Ca3SSe2 (#164); DFT-LDA; electron effective mass: 0.40 electron masses
TiNbVW (#216), ε_biax = -1.5% in the (001) plane; r2SCAN+rVV10; volume: 15.6 Å³ per atom
TiAl (P4/mmm), on the lattice of MnAl; DFT (r2SCAN); density of states within about 0.2 eV of the Fermi level: 0.789 states/eV per atom; mean Fermi velocity: 3.587 10⁵ m/s
Sc2NiP (#38); DFT (r2SCAN); density of states within about 0.2 eV of the Fermi level: 0.576 states/eV per atom; mean Fermi velocity: 2.783 10⁵ m/s
B4PAsSb2 (#25); HSEsol; theoretical band gap: 0.87 eV
La3Zn2Ga (#123), ε_biax = +0.75% in the (100) plane; BLYP; volume: 28.6 Å³ per atom
NaCdP (#129); DFT-LDA (remark: doubtful: the gap is so narrow that the bands may be inverted); electron effective mass: 0.04 electron masses
MgAg2SnSe4 (#111), uniaxial strain ε = +1.5% along [001]; PET-MAD-S 1.6 (machine-learned potential) (remark: without LO-TO splitting); highest zone-center phonon: 296 cm⁻¹
Hf6CuAg5 (#35); DFT (r2SCAN); volume: 18.9 Å³ per atom
VTiCN (R3m); DFT (r2SCAN); phonon-limited resistivity at 300 K: 41.1 μΩ cm
BaAsF (#63), ε_biax = +1% in the (001) plane; rev-vdW-DF2 (remark: doubtful); density of states within about 0.2 eV of the Fermi level: 0.177 states/eV per atom
Ga5As4Sb (Cm); hybrid DFT (HSE06); volume: 24.1 Å³ per atom
YAgTe2 (P-3m1); B3PW91; theoretical band gap: 1.66 eV
Ti5Mo4Al (P4/mmm); vdW-DF; density of states within about 0.2 eV of the Fermi level: 1.333 states/eV per atom
TlHPbF6 (#1); DFT (PBEsol); lowest optical phonon at the zone centre (negative if imaginary): 21.69 cm⁻¹; mean electronic relative permittivity: 3.220; long-wavelength refractive index (mean over directions): 1.794
ordered Ga0.25Al0.75P0.25Sb0.75 (#160); r2SCAN+SOC; volume: 27.1 Å³ per atom